Computed values

Compound & Symmetry & Case & Functional & Result \\
\hline
Sc2Pt5Ge & Pbam & Au substituting for Pt (site 2 of 3), 5% Au & GGA-PBEsol & density of electronic states g(E) within roughly 0.4 eV on either side of the Fermi level 0.516 states/eV per atom \\
Y$_4$Pd$_3$Ge & No. 25 & neutral yttrium vacancy (V$_{\mathrm{Y}}$) (next to 4 Ge and 3 Pd), 32-atom cell & HISS & density of electronic states g(E) within roughly 0.4 eV on either side of the Fermi level 0.512 states/eV per atom \\
Hf3Si & I4/mmm & - & GGA-PBEsol & V/N 19 Å³/atom \\
CaCO$_3$ & No. 2 & (001) facet, 6.2 Å film & HSE & VBM depth below vacuum 7.0 eV \\
RuAl$_8$ & No. 139 & (100) facet, 12.6 Å film & r²SCAN & work function φ 4.0 eV \\
ScPt$_2$Zn & No. 194 & - & r²SCAN & formation energy per atom -1.0 eV per atom \\
GeO$_2$ & - & (001)-oriented slab, about 10 Å thick, with Se for the outermost O & HSE & density of electronic states g(E) within roughly 0.2 eV on either side of the Fermi level 0.059 states/eV per atom \\
RhNiAl$_2$ & No. 123 & - & HSE & density of electronic states g(E) within roughly 0.4 eV on either side of the Fermi level 0.351 states/eV per atom \\